PET-OMAD-S (machine-learned potential) run on trigonal ordered Ba0.5Ca0.5ZnGe (P-3m1), (11-20)-oriented surface, 4.3 Å thick finished: E_surf = 0.8 J m-2
GGA-PBEsol run on tetragonal CaZn2Al2 (I4/mmm), (100)-oriented surface, 4.1 Å thick finished: E_surf = 1.2 J m-2
vdW-DF-cx run on tetragonal ScNi2Al2 (P4/nmm), (100)-oriented surface, 7.6 Å thick (remark: doubtful: it includes the strain energy of another functional's geometry) finished: E_surf = 1.8 J m-2
GGA-PBEsol run on IrPd5 (P-6m2), (11-20) surface, 8.2 Å film finished: E_surf = 2.1 J m-2
r2SCAN meta-GGA run on Tl2MnSnTe4 (I-42m), (100) surface, 4.2 Å film (remark: not the ground state) finished: E_surf = 0.2 J m-2
r2SCAN+D3(BJ)-ATM run on hexagonal ScZrIn (P6_3/mmc), (10-10)-oriented surface, 13.0 Å thick finished: E_surf = 1.6 J m-2
HSEsol+SOC run on monoclinic BiSO3F (P2_1/m), (100)-oriented surface, 9.1 Å thick (remark: doubtful: it includes the strain energy of another functional's geometry) finished: E_surf = 0.1 J m-2
PET-MAD-S 1.6 (machine-learned potential) run on Ge3SSeTe (Cm), (010) surface, 7.9 Å film finished: E_surf = 0.3 J m-2
r2SCAN meta-GGA run on orthorhombic trititanium aluminide (Ti3Al) (Pmmn), (001)-oriented surface, 10.1 Å thick finished: E_surf = 2.2 J m-2
PBEsol+D3(BJ) run on rhombohedral Au3SnBi3 (R-3), (0001)-oriented surface, 11.3 Å thick (remark: doubtful: it includes the strain energy of another functional's geometry) finished: E_surf = 1.0 J m-2
SOGGA run on trigonal CaPb2Te3 (P-3m1), (10-10)-oriented surface, 11.8 Å thick finished: E_surf = 0.6 J m-2
HSE06 hybrid DFT run on IrBiSb (P21/c), (100) surface, 6.1 Å film (remark: doubtful: it includes the strain energy of another functional's geometry) finished: E_surf = 0.9 J m-2